When Al3 As2 P1 (space group Imm2, No. 44) (+2% uniaxial deformation along [010]) is calculated with GGA-PBEsol, the a-axis length is 3.965 Å, the cell length b is 12.13 Å, the unit-cell parameter c is 5.543 Å, the theoretical density is 3.262 g cm⁻³, the average nearest-neighbour interatomic distance is 2.407 Å and the minimum first-shell coordination distance d_min of Al is 2.386 Å.